Simulation summary

According to r2SCAN, Ti2TaN3 in P-3m1 has an enthalpy of formation of -1.6 eV/atom.

According to HSE06, TaPtAl in F-43m has an enthalpy of formation of -0.8 eV/atom.

According to r2SCAN, CaSiH in Cmcm has an enthalpy of formation of -0.5 eV/atom.

At the r2SCAN+D4 level, NdSBr in P21/c shows an enthalpy of formation of -2.3 eV/atom.

According to r2SCAN, Ga₅FeSc in P4/mmm has an enthalpy of formation of -0.4 eV/atom.

According to r2SCAN, BiBaNaF₆ in P3 has an enthalpy of formation of -3.2 eV/atom.

According to rev-vdW-DF2, TaS in P-6m2 has an enthalpy of formation of -0.8 eV/atom.

At the HSE06 level, Hg₂WO₈Te₂ in C2/c shows an enthalpy of formation of -1.1 eV/atom.

According to r2SCAN, NaCl-type ZrSe has an enthalpy of formation of -1.2 eV/atom.

According to r2SCAN, ScCo2Be3 in P6/mmm has an enthalpy of formation of -0.2 eV/atom.

According to r2SCAN, ScKO₂ in P6₃/mmc has an enthalpy of formation of -3.0 eV/atom.

According to r2SCAN+rVV10, Mg₃PbSe₄ in Pm-3m has an enthalpy of formation of -1.1 eV/atom.